Calculated properties

compound, system, method, remark, result
Ir(111)/bcc Ta(110) CSL heterointerface containing Mg, "areal solute density 1/0.77 nm⁻², commensurate 6:5 surface cells, θ = 19.5°, ε(Ta) = 0.8%, -1.3%", PBEsol, "the same calculation in r2SCAN missed its lab check; an idealized interface, with no sites tried inside the Ta; the conductor would break within itself first", Rice-Wang change in the work of separation per solute atom (negative if embrittling) (solute on the Ta fracture surface) 0.27 eV
W-for-Al substitution at the Al3Sc(111)‖bilayer-graphene coincidence interface, "1 solute per 0.87 nm², 3:16 surface-cell coincidence, twist 30°, graphene strain 1.8% and 1.8%", RPBE+D4, "the same calculation in r2SCAN missed its lab check; an idealized interface, with no sites tried inside the graphene", Rice-Wang change in the work of separation per solute atom (negative if embrittling) (solute on the Al3Sc fracture surface) 0.01 eV
Ni-for-W substitution at the CSL interface of tetragonal WSi2(110) and TiN(111) (Ti-terminated), "one impurity atom per 0.71 nm², near-coincidence match of 4:9 surface cells, in-plane rotation 0.2°, misfit accommodated by straining TiN 1.2% and 0.4%", PBEsol, "the same calculation in r2SCAN missed its lab check; an idealized interface, with no sites tried inside the TiN; the conductor would break within itself first", Rice-Wang change in the work of separation per solute atom (negative if embrittling) (solute on the WSi2 fracture surface) -0.67 eV
H at the Σ9 (114)[1-10] symmetric tilt grain boundary in fcc Cu, one solute atom per 1.08 nm², RPBE, only its sign in r2SCAN was checked against measurements, Rice-Wang change in the work of separation per solute atom (negative if embrittling) (solute at its most stable site on either fracture surface) -0.56 eV